{"formula": "InGe2SbS5", "case": "sheet", "xc": "DFT (r2SCAN)", "remark": "doubtful", "VBM depth below vacuum [eV]": 5.43}
{"formula": "NbSeI2", "case": "free-standing 2D crystal", "xc": "DFT (PBEsol)", "VBM depth below vacuum [eV]": 5.21}